Calculated properties

Cs$_{4}$CrAgAs$_{3}$ [Pm, monoclinic]
functional: r2SCAN+rVV10
computed E$_{g}$ (direct): 1.03 eV

Li$_{2}$CaCrO$_{4}$ [I-42m, tetragonal]
functional: r²SCAN
cell volume per atom: 10.8 Å³ per atom

FePO$_{4}$ [P-1, triclinic]
functional: r2SCAN+U
shear modulus: 31 GPa
elastic modulus: 73 GPa

VFeNi$_{6}$ [Fm-3m, cubic]
functional: r2SCAN+rVV10
cell volume per atom: 10.8 Å³ per atom

Li$_{3}$Al$_{3}$O$_{2}$(CN$_{2}$)$_{4}$ [P-3m1, trigonal]
functional: r²SCAN
formation enthalpy: -1.02 eV atom⁻¹

TaNbN2 [Pmm2], no spin
functional: r²SCAN
formation enthalpy: -1.34 eV atom⁻¹

chalcopyrite ZnSiP2 [I-42d]
functional: LAK
cell volume per atom: 19.4 Å³ per atom

double perovskite La$_{2}$CoPtO$_{6}$
functional: a test of r2SCAN+U's magnetic order (no splitting calculated)
mean AM spin splitting at the HSE06 level: 0.000 eV

SrMn4O8 [P-1]
functional: r2SCAN+U
cell volume per atom: 12.0 Å³ per atom

VMoS$_{4}$ [P-6m2, hexagonal]
functional: r2SCAN+rVV10
calculated density: 4.26 g/cm^3
ΔE vs. competing phases: 6 meV per atom
atomization energy per atom: 4.89 eV atom⁻¹
Fermi-level density of states: 0.12 per eV per atom

perovskite LaYO$_{3}$
functional: HSE06
magnetic moment per atom: 0.00 μ_B/atom

Sc2MnGa8 [P4/mmm]
functional: r²SCAN
formation enthalpy: -0.41 eV atom⁻¹

LuAgSe$_{2}$ [R-3m, rhombohedral]
functional: HSE06
computed E$_{g}$ (direct): 2.36 eV

Mn$_{2}$Pt$_{3}$O$_{8}$ [C2/m, monoclinic]
functional: r2SCAN+U+rVV10
calculated density: 8.73 g/cm^3
ΔE vs. competing phases: 101 meV per atom

cubic Laves phase YCo2 [Fd-3m], no spin
functional: r²SCAN
formation enthalpy: 0.08 eV atom⁻¹

LiGaSi [F-43m, cubic]
functional: r²SCAN
calculated density: 3.46 g/cm^3
ΔE vs. competing phases: 8 meV per atom
atomization energy per atom: 3.27 eV atom⁻¹